DFT results

* K2Mg(SO4)2·6H2O in P21/c: r²SCAN ν of the strongest IR band 3298 cm-1, absolute infrared intensity of the most intense band 3734 km/mol, total IR intensity 27708 km/mol, ωLO,max 3528 cm-1
* MgZnTe2 in P-4m2: r²SCAN+rVV10 and r²SCAN ν of the strongest IR band 249 cm-1, absolute infrared intensity of the most intense band 317 km/mol, total IR intensity 814 km/mol, ωLO,max 306 cm-1
* Ca3GeSi2O9 in P-1: r²SCAN ν of the strongest IR band 888 cm-1, absolute infrared intensity of the most intense band 1428 km/mol, total IR intensity 9759 km/mol, ωLO,max 1073 cm-1
* barium indium oxide in No. 15: r²SCAN ν of the strongest IR band 238 cm-1, absolute infrared intensity of the most intense band 897 km/mol, total IR intensity 6045 km/mol, ωLO,max 666 cm-1